First-principles data

Calculations on Cs3TlGa2O6 [C2/m] with HSE yield a crystallographic density Dx of 7.386 g/cm^3, a mean nearest-neighbor separation of 2.317 Å, an a of 5.731 Å, a b of 9.932 Å, a cell parameter along the c axis of 6.893 Å and a conventional unit-cell parameter β of 106.1 deg.
Calculations on a neutral Sc monovacancy in ScZrRu2 [Fm-3m] (32-atom simulation cell) with r²SCAN yield a DOS near EF (about ±0.4 eV) of 0.616 states/eV per atom.
With HSE, we obtain for Sc5Ag4Zn(110) [P4/mmm] (slab thickness = 9.5 Å) (remark: doubtful: it includes the strain energy of another functional's geometry) a surface energy σ of 1.3 J m-2.
With HSE, we obtain for Rb2CdF2Cl2(100) [I4/mmm] (slab thickness = 4.6 Å) a computed energy gap of 5.5 eV.